Simulation summary

- Ge2MoTe4 (C2/m): r2SCAN formation energy 0.07 eV per atom
- La3Pd2Ge2 (Immm): HSE06 density of states within about 0.2 eV of the Fermi level 0.593 states/eV per atom
- 1T-PtSe2 (P-3m1): r2SCAN+rVV10 density of states within about 0.2 eV of the Fermi level 0.161 states/eV per atom, mean Fermi velocity 3.467 10⁵ m/s
- Zn6S5Se (P31m): r2SCAN calculated band gap 2.61 eV